Computed values

Compound; Space group; System; Theory; Result
InAl6BN8; P3m1; -; PBEsol; V/N 11 Å3/atom
Rb3NbSe3Te; Cm; Cm-ordered, unlike-pair fraction 53%; DD-RSH-CAM; calculated band-gap energy 3.4 eV